First-principles data

Calculations on WHfTe2S2 in Cm with HSE06 (remark: doubtful: it includes the strain energy of another functional's geometry) yield a formation energy of -0.7 eV/atom.
Calculations on the (100) surface of SrCuNiF6 in C2 (5.4 Å film) with HSE06 (remark: doubtful: two programs disagree under PBEsol) yield a magnetic moment of 0.3 μB/atom.
Calculations on a (100)-oriented surface of Ru1 Sn3 Y1 in I4mm (7.0 Å slab) with LDA (remark: doubtful: the cell's symmetry or starting geometry may have kept it from a lower structure) yield a density of states within about 0.2 eV of the Fermi level of 0.751 states/eV per atom.
With HSE06, we obtain for Nb4VC5 in C2/m (remark: doubtful: it includes the strain energy of another functional's geometry) a formation energy of -0.6 eV/atom.
With v2-sregTM, we obtain for Ta₂GaC MAX phase in P6₃/mmc a density of states within about 0.4 eV of the Fermi level of 0.343 states/eV per atom.
Calculations on a (001)-oriented surface of Cu5 Pt2 in C2/c (10.2 Å slab) with PET-OMat-S (machine-learned potential) yield a surface energy of 1.9 J/m2.
With PBEsol, we obtain for a neutral Ru-on-Ir antisite (site 2 of 2) in Sc4RuIr3 in I4/mmm (32-atom cell) a density of states within about 0.4 eV of the Fermi level of 0.343 states/eV per atom.
Calculations on the (10-10) surface of GaAl2C in P63/mmc (13.2 Å film) with HSE06 yield a density of states within about 0.2 eV of the Fermi level of 0.134 states/eV per atom.
Calculations on Fe substituting for W in NiWO4 in P2/c (1 in 4) with r2SCAN+rVV10 (remark: not the ground state) yield a net spin moment of the cell of 10 μB and a largest spin moment on one atom of 2.563 μB.
Calculations on a (110)-oriented surface of Li1 Se2 Tl1 in I-42d (4.2 Å slab) with PBEsol yield an electron affinity of 4.4 eV.
Calculations on a (110)-oriented surface of Ag1 Hf1 Zr4 in P4/mmm (8.8 Å slab) with HISS yield a density of states within about 0.2 eV of the Fermi level of 1.268 states/eV per atom.
Calculations on a (010)-oriented surface of Ag1 Ni1 Se3 in C2/m (17.3 Å slab) with BEEF-vdW (remark: doubtful: it includes the strain energy of another functional's geometry) yield a surface energy of 0.7 J/m2.
With PET-OMAD-S (machine-learned potential), we obtain for C8 Mo1 Si7 in P3m1 a bulk modulus of 214 GPa.
Calculations on a (100)-oriented surface of Cu2 Fe1 In1 Se4 in I-42m (5.6 Å slab) with PBEsol yield a work function of 5.0 eV.
Calculations on Cd on the Ga site (site 2 of 3) in As5 Ga5 In1 P1 in P2 (1/10 substitution) with vdW-DF-C09 (remark: doubtful) yield a net spin moment of the cell of 0.000 μB and a largest spin moment on one atom of 0.000 μB.
Calculations on a film with its surfaces parallel to the (100) planes of Al3 V2 (around 9 Å thick, {310} surface in the parent cubic setting, substitutional In on the outermost Al sites) with r2SCAN yield a density of states within about 0.2 eV of the Fermi level of 0.780 states/eV per atom.
With r2SCAN+SOC, we obtain for a (110)-oriented surface of Ag4 Sc1 in I4/m (4.6 Å slab) (remark: doubtful) a density of states within about 0.2 eV of the Fermi level of 0.518 states/eV per atom.
With v2-sregTM, we obtain for the (110) surface of Zr2Co2Sn in Cmmm (14.9 Å film) a work function of 3.6 eV.
Calculations on Se substituting for As (site 3 of 3) in Al7N2As5 in Cm (1 in 10) with HSE06 yield a calculated gap between filled and empty levels of 0.000 eV.
Calculations on Ni on the Ir site in Co3 Fe1 Ir4 in C2/m (1/16 substitution) with PBEsol (remark: doubtful: it relaxed to a cell whose proportions differ from the given one's by over 8%) yield a density of states within about 0.4 eV of the Fermi level of 1.326 states/eV per atom, a spin polarisation near the Fermi level of 1.05 %, a net spin moment of the cell of 16.52 μB and a largest spin moment on one atom of 2.174 μB.
Calculations on a (100)-oriented surface of Sc2 Zn1 in I4/mmm (9.8 Å slab) with TM yield a density of states within about 0.2 eV of the Fermi level of 1.320 states/eV per atom.
With PET-MAD-S 1.6 (machine-learned potential), we obtain for a neutral vacancy on the Si sublattice (5-fold site) in Ca2 Ga1 Pt7 Si3 in I-4m2 (relative to the pure elements, supercell of 26 atoms) a formation energy of 2.8 eV.
With PET-OMat-S (machine-learned potential), we obtain for a neutral Pt-on-Ag antisite (next to 4 Ag and 8 Pt) in Ag3 Pt5 in Cmmm (32-atom supercell, Pt-rich conditions) a formation energy of 0.1 eV.
Calculations on Hf3Fe2In3 in P31m with HSE06 yield a density of states within about 0.4 eV of the Fermi level of 0.551 states/eV per atom.